Simulation summary

## metal-insulator-metal stack (amorphous HfO2, TaN(001) electrodes, O excess of 4.8 atoms/nm²), model's only Ta atom bonded to five N in the electrode in a stack
PBEsol on r2SCAN geometries results
remark: atoms' shifts narrowly missed their lab check; one small model of the interface; the stack has a lower, rebuilt form
initial-state Ta 4f core-level shift relative to the average line inside the electrode: -0.33 eV